Calculated properties

r2SCAN+rVV10 predicts that a substrate-free ZrO2 film with a thickness of 8 cation layers, cut parallel to the (011) plane of the polar Pca21 crystal (polar axis [001], 38 Å² surface cell with 1 × (N substituted for O on the P+ surface, H⁺ adsorbed on the P− surface)) (remark: not checked against measurements) has a distance between cation planes 1 and 2, counting from the positively polarised side of 1.283 Å, a distance between cation planes 2 and 3, counting from the positively polarised side of 2.022 Å, a distance between cation planes 3 and 4, counting from the positively polarised side of 1.726 Å, a distance between cation planes 4 and 5, counting from the positively polarised side of 1.845 Å, a distance between cation planes 5 and 6, counting from the positively polarised side of 1.749 Å and a distance between cation planes 6 and 7, counting from the positively polarised side of 1.880 Å.
r2SCAN+rVV10 predicts that a free-standing (011) film of 8 cation layers cut from polar orthorhombic (Pca21) HfO2 (polar axis c, with 3 H2O taken up on each face per 37 Å² cell) (remark: not checked against measurements) has a distance between cation planes 1 and 2, counting from the positively polarised side of 1.637 Å, a distance between cation planes 2 and 3, counting from the positively polarised side of 1.834 Å, a distance between cation planes 3 and 4, counting from the positively polarised side of 1.789 Å, a distance between cation planes 4 and 5, counting from the positively polarised side of 1.794 Å, a distance between cation planes 5 and 6, counting from the positively polarised side of 1.791 Å and a distance between cation planes 6 and 7, counting from the positively polarised side of 1.757 Å.